Computed values

1. orthorhombic palladium(II) bromide (PdBr2) (Pnnm, orthorhombic), temperature: 600, doping: 21: r²SCAN two-signed thermopower at 600 K 0 μV K⁻¹
2. zuktamrurite (iron diphosphide), temperature: 600, doping: 21: r²SCAN two-signed thermopower at 600 K 0 μV K⁻¹
3. rhombohedral SnAlTe (R-3m, rhombohedral), temperature: 600, doping: 20: r²SCAN two-signed thermopower at 600 K 0 μV K⁻¹
4. trigonal CeLi2P2 (P-3m1, trigonal), temperature: 600, doping: 21: r²SCAN two-signed thermopower at 600 K -759 μV K⁻¹
5. orthorhombic palladium dioxide (PdO2) (Pnnm, orthorhombic), temperature: 600, doping: 21: r²SCAN two-signed thermopower at 600 K 43 μV K⁻¹
6. alpha-palladium(II) chloride (Pnnm, orthorhombic), temperature: 600, doping: 21: r²SCAN two-signed thermopower at 600 K 0 μV K⁻¹
7. orthorhombic titanium triselenide (TiSe3) (Pmmn, orthorhombic), temperature: 600, doping: 21: r²SCAN two-signed thermopower at 600 K 85 μV K⁻¹
8. Hg5O2 (P-1), temperature: 600, doping: 20: r²SCAN two-signed thermopower at 600 K 0 μV K⁻¹